Computed values

When the reaction Al(C2H5)3Cl* + ZrCl3* → Al(C2H5)2Cl* + Zr(C2H5)Cl3* on D0₂₃-structured ZrAl3(110) with Al termination is calculated with optB88-vdW//rev-vdW-DF2 (remark: this method puts whole depositions too far uphill), the reaction energy (each species adsorbed separately) is -0.93 eV.

We ran HSE06-D3(BJ)//r2SCAN+rVV10 on the reaction O-H* + O-ZrCl3* → (O)2ZrCl2* + HCl (later ligand exchange; following O-H* + ZrCl4 → O-ZrCl3* + HCl; the grafted Zr is bonded to one O and two OH of the surface) on hydroxylated α-Al2O3(0001) with 15.3 bridging OH/nm² (1.37 nm² cell) (remark: not checked against measurements) and found that its reaction energy (to the separated products, at the best site found) is 1.55 eV.

When CCC* → C2* + C* on θ-CuAl2(101) (Al/Cu termination) is calculated with optB88-vdW//rev-vdW-DF2 (remark: not checked against measurements; the surface itself rearranges), the reaction energy (each species adsorbed separately) is 0.51 eV.

When the reaction SiH2I2* → SiHI2* + H* on Si-terminated CoSi2(111) precovered with 6.3 I per nm² (1.12 nm² cell) is calculated with RPBE//rev-vdW-DF2 (remark: not checked against measurements; the layer rearranges into a lower form than its reference; the layer has a lower arrangement that the search missed), the reaction energy (each species adsorbed separately) is 0.51 eV.

When the reaction N-H* + N-Zr(C5H5)(NMe2)2* → (N)2Zr(C5H5)(NMe2)* + HNMe2 (later ligand exchange; following N-H* + ZrCp(NMe2)3 → N-Zr(C5H5)(NMe2)2* + HNMe2; the grafted Zr is bonded to one NH of the surface) on β-phase Si3N4(0001) at coverages of 6.0 NH2 nm⁻² and 6.0 NH nm⁻² (1.50 nm² cell) is calculated with RPBE//r2SCAN+rVV10 (remark: not checked against measurements; may be largely strain), the reaction energy (to the separated products) is -0.29 eV, the reaction energy (to the adsorbed products, before desorption) is -0.08 eV and the desorption energy of the gaseous product is -0.21 eV.

When the reaction Al(N(CH3)2)(acac)* → Al(N(CH3)2)* + acac* on Al-terminated Ni2Al3(10-11) (acac: acetylacetonate) is calculated with RPBE//rev-vdW-DF2 (remark: this method puts whole depositions too far uphill), the reaction energy (each species adsorbed separately) is 0.26 eV.

We ran RPBE//r2SCAN+rVV10 on the reaction O-H* + (O)2SiCl2* → (O)3SiCl* + HCl (later ligand exchange; following O-H* + SiCl4 → O-SiCl3* + HCl and then O-H* + O-SiCl3* → (O)2SiCl2* + HCl; the grafted Si is bonded to three O of the surface) on hydroxylated m-HfO2(001) with 7.6 bridging OH per nm² (1.06 nm² cell) (remark: not checked against measurements) and found that its reaction energy (to the separated products) is 1.08 eV and its reaction energy (to the separated products, at the best site found) is 0.54 eV.

When the reaction H2O* + O* → 2 OH* on Ni-terminated δ-Ni2Si(100) (axes b < a < c) precovered with 15.3 Si per nm² (1.05 nm² cell) is calculated with optB88-vdW//rev-vdW-DF2 (remark: not checked against measurements), the reaction energy (each species adsorbed separately) is -0.33 eV.

We ran rev-vdW-DF2 on r2SCAN+rVV10 geometries on the reaction Si-Si + HBr → Si-Br + H-Si of one molecule with one Si-Si bond in amorphous SiO_x (x = 1.75) in a supercell of composition Si40O70 (lowest found in a search over such bonds) (remark: the same calculation in r2SCAN+rVV10 missed its lab check on reaction energies; the glass is a bond-switching model) and found that its reaction energy (from the free gas and the empty glass, negative if favourable) is -0.67 eV.

We ran r2SCAN+rVV10//rev-vdW-DF2 on CH3OH* dissociation to CH3* + OH* on Rh(211) with 1.7 acac/nm² preadsorbed (1.78 nm² cell, acac: acetylacetonate) (remark: not checked against measurements; the slab's lower magnetic state isn't used) and found that its reaction energy (each species adsorbed separately) is -0.79 eV.

We ran rev-vdW-DF2 on r2SCAN+rVV10 geometries on the reaction Si-O + HBr → Si-Br + H-O of one molecule with one Si-O bond in HfSiO4 in the amorphous state (at one 1.63 Å bond picked as typical, with the attacked Si bonded to 4 O, and the leaving O to 1 Si and 1 Hf at an angle of 137° to the bond) (remark: the same calculation in r2SCAN+rVV10 missed its lab check on reaction energies; a learned potential made the glass; other bonds change too; the search is unsure in glasses with a metal; the molecule splits at another bond first) and found that its reaction energy (from the free gas and the empty glass, negative if favourable) is 1.10 eV.

When the etch step (*Ge)GeF3 → *GeF + GeF2(g) (GeF2 leaving; once the site has reacted with 2 HF) on Ge(100)-(2×1), with one H on each dimer atom (1.28 nm² cell) is calculated with rev-vdW-DF2//r2SCAN+rVV10 (remark: r2SCAN+rVV10 missed its lab check on desorption; may include the relief of strain in an etched pit), the reaction energy (to the separated products) is 0.87 eV.

When the etch step HBr(g) → Br (on 1 Y) + H (on 1 O) (HBr splitting its H-Br bond, starting over Y and O) on hydroxylated bixbyite Y2O3(111), with 3.1 bridging OH per nm² (1.94 nm² cell) is calculated with RPBE//r2SCAN+rVV10 (remark: not checked against measurements), the reaction energy (from the separated reactants to the product) is -1.73 eV.

When the reaction O-H* + GaMe2(OiPr) → O-GaMe(OiPr)* + CH4 (first ligand exchange) on hydroxylated (010) surface of β-Ga2O3 with terminal and bridging OH densities of 5.8 and 5.8 nm⁻², respectively (1.37 nm² cell) is calculated with HSE06-D3(BJ)//r2SCAN+rVV10 (remark: not checked against measurements; other bonds change too), the reaction energy (from the separated reactants to the adsorbed products, before desorption) is -2.54 eV.

We ran r2SCAN+rVV10//rev-vdW-DF2 on the surface reaction Si3H8* → SiH3SiH2SiH2* + H* on silicon-terminated tetragonal MoSi2(112) precovered with 4.0 N(CH3)2/nm² (1.24 nm² cell) (remark: not checked against measurements) and found that its reaction energy (each species adsorbed separately) is -0.50 eV.

We ran RPBE//rev-vdW-DF2 on the reaction CCHCHCHO* → CHCHCHC* + O* on Pt(111) (remark: not checked against measurements) and found that its reaction energy (each species adsorbed separately) is 0.51 eV.

When the reaction TiF4* + H* → TiF3* + HF* on Si/Ti-terminated Ti5Si3(0001) is calculated with RPBE//rev-vdW-DF2 (remark: this method puts whole depositions too far uphill; the program warned about an electronic state), the reaction energy (each species adsorbed separately) is 1.89 eV.

We ran r2SCAN on r2SCAN+rVV10 geometries on the reaction La-O + CH3OH → La-OCH3 + H-O of one molecule with one La-O bond in amorphous La2O3 (at one 2.37 Å bond picked for a low transition state, with the attacked La bonded to 5 O, and the leaving O to 4 La at angles of 103°, 112° and 139° to the bond) (remark: the same calculation in r2SCAN+rVV10 missed its lab check on reaction energies; a learned potential made the glass; other bonds change too; the search is unsure in glasses with a metal; the molecule falls apart with no barrier; the attacked bond doesn't fully break) and found that its reaction energy (from the free gas and the empty glass, negative if favourable) is -0.34 eV.

When the reaction Ru(EtCp)2* + O* → Ru(EtCp)* + cyclo[C(CH2CH3)CHCH(O)CHCH]* on Ru(10-11) is calculated with r2SCAN+rVV10//rev-vdW-DF2 (remark: this method puts whole depositions too far uphill), the reaction energy (each species adsorbed separately) is -1.88 eV.

We ran rev-vdW-DF2 on the elementary step SiBrCH3* + * → CH3* + SiBr* on W(110) (remark: not checked against measurements) and found that its reaction energy (each species adsorbed separately) is -3.31 eV.

We ran RPBE//rev-vdW-DF2 on the reaction IrCp(CO)2* + H* → Ir(CO)2* + CpH* on Ir(100) (remark: this method puts whole depositions too far uphill; an adsorbate's ring lies on the surface, and has nearly left its metal) and found that its reaction energy (each species adsorbed separately) is -0.26 eV.

When the reaction cyclo[CH2CH2CH2CHCHCH]* → chd* + H* on Al/Ru-terminated RuAl(110) (chd: 1,3-cyclohexadiene) is calculated with RPBE//rev-vdW-DF2 (remark: not checked against measurements), the reaction energy (each species adsorbed separately) is -0.26 eV.

We ran optB88-vdW//rev-vdW-DF2 on the reaction HfCpCl3* → Hf(cyclo[CCHCHCHCH])Cl3* + H* on Si-terminated HfSi(210) (axes b < c < a) (remark: this method puts whole depositions too far uphill; an adsorbate's ring lies on the surface, and has nearly left its metal) and found that its reaction energy (each species adsorbed separately) is 0.15 eV.

We ran rev-vdW-DF2 on the reaction SiClF* → SiCl* + F* on Si-terminated ZrSi2(021) (axes c < a < b) (remark: not checked against measurements) and found that its reaction energy (each species adsorbed separately) is -0.33 eV.